Computed values

| formula | case | theory | remark | minimum Si–O bond length [Å] | maximum Si–O bond length [Å] | height above the topmost non-hydrogen atom of the adsorbate-free surface [Å] |
|---|---|---|---|---|---|---|
| dried amorphous SiO2, with strained, exposed Si and 1.4 free OH per nm² | Si atom (bonded to 4 O) of intact adsorbed Si(OEt)4, coverage 0.69 per nm² | r²SCAN+rVV10 | one small patch, and a learned potential made the glass; the surface is metastable, as it has a lower form; at best metastable, as a reacted form is lower | 1.60 | 1.71 | 1.2 |